Q: What does HSE06 give for a neutral aluminum vacancy defect (4-fold site) in Ca₂GaAl₂ (No. 12) (relative to the pure elements, supercell of 30 atoms) (remark: doubtful: it includes the strain energy of another functional's geometry)?
A: The formation energy is 1.3 eV.

Q: What does LDA give for the (100) facet of Ru₃RhAl₄ (No. 139) (10.5 Å thick film)?
A: The work function is 4.9 eV.